Task: estimate the DFT-r2SCAN result for LaMnNiP2 (I-4m2).
Answer: Mn–P nearest-neighbor distance 2.32 Å, Ni–P nearest-neighbor distance 2.32 Å and La–P nearest-neighbor distance 3.17 Å

Task: estimate the DFT-r2SCAN result for Sc4Pd2Cu (R-3m, rhombohedral).
Answer: Sc–Pd nearest-neighbor distance 2.78 Å and Sc–Cu nearest-neighbor distance 2.82 Å

Task: estimate the r²SCAN+rVV10 result for Y5SbTe5 (C2/m, monoclinic).
Answer: Y–Sb nearest-neighbor distance 3.02 Å and Y–Te nearest-neighbor distance 3.02 Å

Q: What does r²SCAN+rVV10 give for Sr5In2Bi6 (Pbam, orthorhombic)?
A: The In–Bi nearest-neighbor distance is 2.94 Å, the nearest-neighbour spacing d(Bi–Bi) is 3.04 Å and the Sr–Bi nearest-neighbor distance is 3.35 Å.

Task: estimate the r²SCAN+U result for LaCeF6 (Amm2, orthorhombic).
Answer: Ce–F nearest-neighbor distance 2.39 Å and La–F nearest-neighbor distance 2.39 Å

Q: What does r²SCAN+U give for Sr2NiO3F (I4mm, tetragonal)?
A: The Ni–O nearest-neighbor distance is 1.91 Å, the Sr–F nearest-neighbor distance is 2.46 Å and the Sr–O nearest-neighbor distance is 2.52 Å.

Q: What does DFT-r2SCAN give for Li3Ce2TiSe6 (C2/m)?
A: The Li–Se nearest-neighbor distance is 2.56 Å, the Ti–Se nearest-neighbor distance is 2.64 Å and the Ce–Se nearest-neighbor distance is 2.89 Å.

Q: What does r²SCAN+rVV10 give for LaYGeS (R3m)?
A: The Y–Ge nearest-neighbor distance is 2.90 Å, the Y–S nearest-neighbor distance is 2.90 Å and the La–Ge nearest-neighbor distance is 2.99 Å.

Task: estimate the DFT-r2SCAN result for BaTc(PO4)2 (C2/m, monoclinic).
Answer: P–O nearest-neighbor distance 1.51 Å, Tc–O nearest-neighbor distance 1.96 Å and Ba–O nearest-neighbor distance 2.79 Å

Q: What does r²SCAN+rVV10 give for C12H4Cl4S4 (P21/c, monoclinic)?
A: The C–H nearest-neighbor distance is 1.08 Å, the nearest-neighbour spacing d(C–C) is 1.38 Å, the C–Cl nearest-neighbor distance is 1.73 Å and the C–S nearest-neighbor distance is 1.77 Å.

Task: estimate the DFT-r2SCAN result for Cr2Ni5Rh2 (C2/m, monoclinic).
Answer: Cr–Ni nearest-neighbor distance 2.50 Å, nearest-neighbour spacing d(Ni–Ni) 2.51 Å and Ni–Rh nearest-neighbor distance 2.51 Å

Q: What does r²SCAN+rVV10 give for CdPdCl4 (P21/c)?
A: The Pd–Cl nearest-neighbor distance is 2.32 Å and the Cd–Cl nearest-neighbor distance is 2.58 Å.

Q: What does r²SCAN+rVV10 give for heteromorphite (Pb7Sb8S19)?
A: The Sb–S nearest-neighbor distance is 2.42 Å and the Pb–S nearest-neighbor distance is 2.77 Å.

Q: What does DFT-r2SCAN give for Nb4W2Mo3 (P-3m1, trigonal)?
A: The W–Mo nearest-neighbor distance is 2.70 Å, the Nb–W nearest-neighbor distance is 2.76 Å and the Nb–Mo nearest-neighbor distance is 2.77 Å.

Q: What does DFT-r2SCAN give for CsNp(PO4)2 (P-3)?
A: The P–O nearest-neighbor distance is 1.48 Å, the Np–O nearest-neighbor distance is 2.14 Å and the Cs–O nearest-neighbor distance is 3.22 Å.

Task: estimate the DFT-r2SCAN result for Pa(SO4)2Br (P-3m1).
Answer: S–O nearest-neighbor distance 1.42 Å, Pa–O nearest-neighbor distance 2.25 Å and Pa–Br nearest-neighbor distance 2.93 Å